Simulation summary

(001)-oriented CaTiO3/CaZrO3 perovskite superlattice, alternating layers 1 and 1 cation planes thick, mechanically free by HSE06 on r²SCAN+rVV10 geometries (remark: not checked against measurements) => total energy minus the combined energy of 0.5 CaTiO3 and 0.5 CaZrO3, each in the perovskite structure 74.5 meV per formula unit